Calculated properties

GaEt3 adsorbed on Si(100)-(2×1), with one H on each dimer atom, coverage 0.85 per nm², intact by r²SCAN+rVV10 => shortest Ga(adsorbate)-H(surface) bond length 2.06 Å, largest change in Ga-C bond length on adsorption 0.014 Å